DFT results

Task: estimate the r²SCAN result for Si (Fd-3m) with N on 1.56% of the Si sites (7.7×10²⁰ cm⁻³) (periodic array of neutral dopants, at the undoped r2SCAN lattice, site symmetry 3m, no spin-orbit coupling) (remark: not checked against measurements; another form is close in energy, and other methods may prefer it).
Answer: minority-spin VB edge shift (doped − undoped), lowest split level -0.059 eV, spectral weight of the lowest VBM-derived level (minority spin) 61 %, doping-induced energy shift of the second-lowest VBM sublevel, minority spin 0.006 eV and spectral weight of the next-to-lowest minority-spin level formed by the splitting of the top of the valence band 28 %

Q: What does TASK on r2SCAN geometries give for N-site-doped GaN (P63mc, [Te]/([Te]+[N]) = 6.25%, N_Te = 2.7×10²¹ cm⁻³) (periodically doped with neutral impurities, r2SCAN cell parameters from before doping, excluding SOC) (remark: not checked against measurements; its carriers are neither clearly free nor bound; the valence band edge is ill-defined)?
A: The doping shift ΔEv of the lowest-energy component of the split VB edge is -0.303 eV, the VBM spectral weight (lowest split component) is 64 %, the valence band edge shift due to doping (second split component from the bottom) is 1.184 eV and the spectral weight of the second-lowest sublevel of the split valence band edge is 26 %.

Q: What does r²SCAN give for 3C-SiC (F-43m) with In on 6.25% of the Si sites (3.0×10²¹ cm⁻³) (periodic array of neutral dopants, at the undoped r2SCAN lattice, no spin-orbit coupling) (remark: not checked against measurements)?
A: The doping shift ΔEv of the lowest-energy component of the split VB edge is -0.625 eV, the VBM spectral weight (lowest split component) is 25 %, the valence band edge shift due to doping (second split component from the bottom) is 0.250 eV and the spectral weight of the second-lowest sublevel of the split valence band edge is 68 %.

Q: What does r²SCAN give for the 4H polytype of SiC (P6₃mc) with indium substituted for 2.78% of its carbon atoms (1.3×10²¹ dopants per cm³) (periodic neutral impurity centers of 3m symmetry, hexagonal site with a first shell of 4 Si, pristine r2SCAN lattice vectors, non-SOC calculation) (remark: not checked against measurements; another form is close in energy, and other methods may prefer it)?
A: The majority-spin VB edge shift (doped − undoped), lowest split level is -0.184 eV, the spectral weight of the lowest component of the split valence band maximum in the majority-spin channel is 80 %, the dopant-induced shift ΔE of the second-lowest sublevel of the majority-spin valence-band edge is 1.878 eV and the spectral weight of the 2nd-lowest sublevel of the split VB edge for majority spin is 11 %.

Task: estimate the HSE06 on r2SCAN geometries result for β-Ga2O3 (space group C2/m) doped with 1.6×10²¹ cm⁻³ Sb (4.17% substitution on the Ga sublattice) (uncharged dopants in a regular array, each next to 6 oxygen atoms, r2SCAN lattice as before doping, mirror-only site symmetry, SOC ignored) (remark: not checked against measurements; another form is close in energy, and other methods may prefer it).
Answer: doping shift ΔEv of the lowest-energy component of the split VB edge -0.060 eV, VBM spectral weight (lowest split component) 15 %, valence band edge shift due to doping (second split component from the bottom) -0.013 eV and spectral weight of the second-lowest sublevel of the split valence band edge 78 %

Q: What does HSE06 on r2SCAN geometries give for SiGe (F-43m) with In on 3.7% of the Ge sites (8.7×10²⁰ cm⁻³) (ordered alloy, periodic array of neutral dopants, at the undoped r2SCAN lattice, no spin-orbit coupling) (remark: not checked against measurements)?
A: The doping shift ΔEv of the lowest-energy component of the split VB edge is -0.603 eV, the VBM spectral weight (lowest split component) is 16 %, the valence band edge shift due to doping (second split component from the bottom) is 0.263 eV and the spectral weight of the second-lowest sublevel of the split valence band edge is 83 %.

Q: What does TASK on r2SCAN+rVV10 geometries give for 2H-MoSe2 (P63/mmc) with P on 6.25% of the Se sites (2.0×10²¹ cm⁻³) (bulk layered crystal, periodic array of neutral dopants, at the undoped r2SCAN+rVV10 lattice, no spin-orbit coupling) (remark: not checked against measurements; its carriers are neither clearly free nor bound; the valence band edge is ill-defined)?
A: The doping shift ΔEv of the lowest-energy component of the split VB edge is -0.486 eV, the VBM spectral weight (lowest split component) is 28 %, the valence band edge shift due to doping (second split component from the bottom) is 0.411 eV and the spectral weight of the second-lowest sublevel of the split valence band edge is 68 %.

Task: estimate the TASK on r2SCAN geometries result for Ga-site-doped GaN (P63mc, [Mg]/([Mg]+[Ga]) = 6.25%, N_Mg = 2.7×10²¹ cm⁻³) (periodically doped with neutral impurities, r2SCAN cell parameters from before doping, excluding SOC) (remark: not checked against measurements).
Answer: minority-spin VB edge shift (doped − undoped), lowest split level -0.275 eV, spectral weight of the lowest VBM-derived level (minority spin) 16 %, doping-induced energy shift of the second-lowest VBM sublevel, minority spin 0.178 eV and spectral weight of the next-to-lowest minority-spin level formed by the splitting of the top of the valence band 81 %

Task: estimate the LAK on r2SCAN geometries result for 4H-SiC (P63mc) with Sn on 0.781% of the C sites (3.8×10²⁰ cm⁻³) (periodic array of neutral dopants, site beside 4 Si (hexagonal), at the undoped r2SCAN lattice, site symmetry 3m, no spin-orbit coupling) (remark: not checked against measurements; another form is close in energy, and other methods may prefer it).
Answer: doping shift ΔEv of the lowest-energy component of the split VB edge -0.056 eV, VBM spectral weight (lowest split component) 86 %, valence band edge shift due to doping (second split component from the bottom) 1.022 eV and spectral weight of the second-lowest sublevel of the split valence band edge 8 %

Task: estimate the r²SCAN result for GaN:Te (P6_3mc, N_Te = 9.2×10²⁰ cm⁻³, substitutional on 2.08% of the N sublattice) (periodically doped with neutral impurities, r2SCAN cell parameters from before doping, excluding SOC) (remark: not checked against measurements).
Answer: doping shift ΔEv of the lowest-energy component of the split VB edge -0.354 eV, VBM spectral weight (lowest split component) 13 %, valence band edge shift due to doping (second split component from the bottom) 0.087 eV and spectral weight of the second-lowest sublevel of the split valence band edge 81 %

Q: What does r²SCAN give for ZnO (P63mc) with Mo on 6.25% of the Zn sites (2.6×10²¹ cm⁻³) (periodic array of neutral dopants, at the undoped r2SCAN lattice, no spin-orbit coupling) (remark: not checked against measurements)?
A: The majority-spin VB edge shift (doped − undoped), lowest split level is -0.039 eV, the spectral weight of the lowest component of the split valence band maximum in the majority-spin channel is 69 %, the dopant-induced shift ΔE of the second-lowest sublevel of the majority-spin valence-band edge is 3.072 eV and the spectral weight of the 2nd-lowest sublevel of the split VB edge for majority spin is 8 %.

Task: estimate the LAK on r2SCAN geometries result for the P42/mnm phase of SnO2 in which silicon substitutes for 2.08% of the tin atoms (5.7×10²⁰ dopants per cm³) (periodically doped with neutral impurities, r2SCAN cell parameters from before doping, excluding SOC) (remark: not checked against measurements).
Answer: doping shift ΔEv of the lowest-energy component of the split VB edge -0.148 eV, VBM spectral weight (lowest split component) 20 %, valence band edge shift due to doping (second split component from the bottom) 0.099 eV and spectral weight of the second-lowest sublevel of the split valence band edge 78 %